First-principles data

r²SCAN run on Fe5Si3 (space group Im-3m), Mn substituting for Fe (next to 8 Fe), 5% Mn finished: mean density of states in a window of roughly ±0.4 eV centred on EF = 0.348 states/eV per atom, spin polarization near EF = 78.45 %, cell spin magnetic moment = 15 Bohr magnetons, maximum atom-resolved spin moment = 2.900 Bohr magnetons
PBEsol run on ordered Zr0.25Ti0.75Zn2 (space group P3m1), neutral Ti vacancy defect (next to 3 Ti, 12 Zn and 1 Zr), 36-atom supercell finished: mean density of states in a window of roughly ±0.4 eV centred on EF = 0.734 states/eV per atom, spin polarization near EF = -9.85 %, cell spin magnetic moment = 10.7 Bohr magnetons, maximum atom-resolved spin moment = 0.998 Bohr magnetons
OFR2 run on ScZrSi (space group P-62m), neutral Sc on the Si site (next to 6 Sc and 3 Zr), 27-atom supercell finished: mean density of states in a window of roughly ±0.4 eV centred on EF = 0.968 states/eV per atom
optB88-vdW run on BaPd2Au4 (space group I4/mmm) (remark: doubtful: the k-mesh, or the interpolation on it, may be too coarse) finished: mean density of states in a window of roughly ±0.4 eV centred on EF = 0.369 states/eV per atom
r2SCAN+SOC run on Ca2IrInN (space group P4/mmm), Al dopant on an In site, 1-in-6 replacement finished: mean density of states in a window of roughly ±0.4 eV centred on EF = 0.426 states/eV per atom
HSE06+D3(BJ) run on TaW3S4Se4 (space group Imm2), neutral Se on the S site (next to 1 Ta and 2 W), 24-atom supercell finished: mean density of states in a window of roughly ±0.4 eV centred on EF = 0.195 states/eV per atom
r²SCAN run on La2Ir2Ni (space group C2/m), Pt dopant on an Ir site, 1-in-12 replacement finished: mean density of states in a window of roughly ±0.4 eV centred on EF = 0.603 states/eV per atom
PBEsol run on TiRh4Zn2Ge (space group P4/mmm), Al dopant on a Ge site, 1-in-4 replacement finished: mean density of states in a window of roughly ±0.4 eV centred on EF = 0.281 states/eV per atom
r2SCAN+rVV10 run on TaNb3Ni2Si4 (space group Cm) finished: mean density of states in a window of roughly ±0.4 eV centred on EF = 0.300 states/eV per atom, energy of mixing ΔE_mix (reference states: Nb2NiSi2 and Ta2NiSi2, both in space group Immm) = -0.936 meV/atom
WC run on YB6 (space group Pm-3m) finished: mean density of states in a window of roughly ±0.4 eV centred on EF = 0.123 states/eV per atom
r²SCAN run on Mg8MnNi15 (space group R-3m) finished: mean density of states in a window of roughly ±0.4 eV centred on EF = 0.820 states/eV per atom, maximum atom-resolved spin moment = 3.498 Bohr magnetons
GAM run on Pd2B (space group Pnnm), Ge substituting for Pd, 1 in 16 finished: mean density of states in a window of roughly ±0.4 eV centred on EF = 0.254 states/eV per atom
r²SCAN run on MgRuNi2C (space group P4/mmm), Co dopant on a Ru site, 1-in-6 replacement (remark: doubtful: the average over energy may be far from the value at the Fermi level itself, and can even change the other way) finished: mean density of states in a window of roughly ±0.4 eV centred on EF = 0.417 states/eV per atom
r²SCAN run on Fe2Ni5 (space group R-3m) finished: mean density of states in a window of roughly ±0.4 eV centred on EF = 0.968 states/eV per atom, spin polarization near EF = -71.02 %, maximum atom-resolved spin moment = 2.874 Bohr magnetons
HSE06 run on Hf3Zr4TaN8 (space group R-3m), Sc dopant on a Zr site (site 1 of 2), 1-in-8 replacement finished: mean density of states in a window of roughly ±0.4 eV centred on EF = 0.269 states/eV per atom
rev-vdW-DF2 run on La2Ru2CGe2 (space group C2/m) finished: mean density of states in a window of roughly ±0.4 eV centred on EF = 0.502 states/eV per atom
MS-PBEl run on TiCuAl (space group I4mm), Au substituting for Cu, 1 in 9 finished: mean density of states in a window of roughly ±0.4 eV centred on EF = 0.655 states/eV per atom
HISS run on Y3Ni2AuIn3 (space group P31m), neutral O interstitial, 27-atom cell finished: mean density of states in a window of roughly ±0.4 eV centred on EF = 0.404 states/eV per atom
PBEsol+SOC run on alpha-TiAu, Zr dopant on an Au site, doped with 12.5% zirconium finished: mean density of states in a window of roughly ±0.4 eV centred on EF = 0.810 states/eV per atom
HSE06 run on IrCuO4 (space group I4_1md) finished: mean density of states in a window of roughly ±0.4 eV centred on EF = 0.245 states/eV per atom
r²SCAN run on La2AuZnSi2 (space group P-6m2), neutral Si vacancy defect (next to 3 Zn), 24-atom supercell finished: mean density of states in a window of roughly ±0.4 eV centred on EF = 0.685 states/eV per atom
BEEF-vdW run on ScAsTe (space group P4/nmm), Si dopant on an As site, 1-in-8 replacement finished: mean density of states in a window of roughly ±0.4 eV centred on EF = 0.331 states/eV per atom
HSE06 run on Ga5As3Te3 (space group Pmm2), Cd dopant on a Ga site (next to 3 As and 1 Te), 1-in-15 replacement finished: mean density of states in a window of roughly ±0.4 eV centred on EF = 0.088 states/eV per atom
r²SCAN run on IrPt2Al3 (space group I4/mmm), neutral Ir on the Pt site (next to 8 Al and 4 Ir), 24-atom supercell finished: mean density of states in a window of roughly ±0.4 eV centred on EF = 0.204 states/eV per atom
HSE06 run on Cu2Au2In5Sn3 (space group Fmm2) finished: mean density of states in a window of roughly ±0.4 eV centred on EF = 0.291 states/eV per atom, energy of mixing ΔE_mix (reference states: Au4In5Sn3 and Cu4In5Sn3, both in space group I-42m) = 5.868 meV/atom
BEEF-vdW run on SrNiGa3 (space group I4mm) finished: mean density of states in a window of roughly ±0.4 eV centred on EF = 0.503 states/eV per atom
optB88-vdW run on La2ScIr4Sb3 (space group C222), Ag dopant on an Ir site (site 1 of 3), 1-in-12 replacement finished: mean density of states in a window of roughly ±0.4 eV centred on EF = 0.631 states/eV per atom
AM05 run on C40 NbGe2 finished: mean density of states in a window of roughly ±0.4 eV centred on EF = 0.354 states/eV per atom
r²SCAN run on Hf2ZrW3C6 (space group C2/m), neutral W vacancy (site 2 of 2), 24-atom cell finished: mean density of states in a window of roughly ±0.4 eV centred on EF = 0.233 states/eV per atom
r²SCAN run on ZrPt5As (space group P4/mmm), Si dopant on an As site, 1-in-4 replacement finished: mean density of states in a window of roughly ±0.4 eV centred on EF = 0.369 states/eV per atom
PBEsol run on Ti2Cu3Al3 (space group Pmmm) finished: mean density of states in a window of roughly ±0.4 eV centred on EF = 0.722 states/eV per atom
TASK run on Ta3B2 (space group P4/mbm), O dopant on a B site, 1-in-12 replacement finished: mean density of states in a window of roughly ±0.4 eV centred on EF = 0.271 states/eV per atom